{"formula": "V7Ga", "sg": "No. 139", "xc": "PBEsol", "G [GPa]": 43, "Young's modulus E [GPa]": 121}
{"formula": "ReBe4Cd3Sn8P16", "sg": "I-4", "xc": "r²SCAN", "density ρ [g cm⁻³]": 4.68, "ΔE vs. competing phases [meV/atom]": 106, "E_coh per atom [eV/atom]": 3.47, "DOS(EF) [per eV per atom]": 0.23}
{"formula": "AgInSiS4", "sg": "I-4", "xc": "r²SCAN", "formation enthalpy [eV/atom]": -0.66}
{"formula": "Sc15Mo8ReO48", "sg": "No. 42", "xc": "r²SCAN", "mean atomic volume [Å3/atom]": 11.7}
{"formula": "SrMgH4", "sg": "Cmc21", "xc": "r2SCAN+U ΔSCF, scaled to measurement", "predicted lowest Ce³⁺ 4f → 5d excitation energy [eV]": 2.90}
{"formula": "(112) Mo2CoB2 surface", "sg": "No. 71", "xc": "BEEF-vdW, on RPBE's structures", "adsorption energy ΔE_H calculated with the BEEF-vdW functional [eV]": -0.65, "CO adsorption energy (BEEF-vdW) [eV]": -1.66, "ΔΔE_ads(H − CO) from DFT with BEEF-vdW [eV]": 1.01}
{"formula": "ferroelectric lithium niobate", "sg": "No. 161", "xc": "r2SCAN+rVV10", "density ρ [g cm⁻³]": 4.70, "ΔE vs. competing phases [meV/atom]": -27, "E_coh per atom [eV/atom]": 6.22, "measured": "density = 4.628 g/cm³ (ilmenite, single crystal)"}
{"formula": "(001) V10Ge3Si3 surface", "sg": "No. 42", "xc": "r²SCAN", "remark": "on the first side of (001)", "H2 dissociation barrier starting from the gas-phase molecule at the r2SCAN level [eV]": 0}